[OFR2] MnGeSe4 in P2/m: density of states within about 0.2 eV of the Fermi level = 0.284 states/eV per atom, spin polarisation near the Fermi level = 6.49 %, largest spin moment on one atom = 2.953 μB
[r2SCAN] V2MoFe in P4/mmm, Ni_Fe, substitution level 1/8 (remark: doubtful: the cells may be in different spin or electronic states, so their differences needn't come from the stated change): density of states within about 0.4 eV of the Fermi level = 0.685 states/eV per atom, spin polarisation near the Fermi level = 3.07 %, net spin moment of the cell = 2.317 μB, largest spin moment on one atom = 2.418 μB
[WC] RhAl8 in I4/mmm: density of states within about 0.2 eV of the Fermi level = 0.476 states/eV per atom
[HISS] L12 ScRh3(311) surface, 4.7 Å slab: work function = 4.41 eV
[HSEsol] potassium cuprate(III) (KCuO2) in Cmcm, (100) surface plane, 6.7 Å slab: electron affinity = 3.01 eV
[OFR2] Sr2IrGe in Amm2: density of states within about 0.4 eV of the Fermi level = 0.587 states/eV per atom
[LDA] Bi2STeI2 in Pm, 2D sheet, layer count 2: calculated band gap = 0.97 eV
[PET-MAD-S 1.6+D3(BJ) (machine-learned potential)] FrCdP in P4/nmm: volume = 30.9 Å³/atom
[r2SCAN+rVV10] nickel monosilicide (NiSi) in Pmmn, Pd_Ni, substitution level 1/16 (remark: doubtful: it includes the strain energy of another functional's geometry): substitution energy = 0.28 eV
[r2SCAN+rVV10] MgIn2O4 in Imma, Cd substituting for In (6-fold site), 1 in 8 (remark: doubtful: it includes the strain energy of another functional's geometry): substitution energy = 3.33 eV
[PBEsol] Ni2TlSe2(101) surface in I4/mmm, 3.7 Å slab: surface energy = 0.50 J/m2
[PBEsol] Ag2CuSnSe4(100) surface in I-4, 11.7 Å slab: density of states within about 0.2 eV of the Fermi level = 0.499 states/eV per atom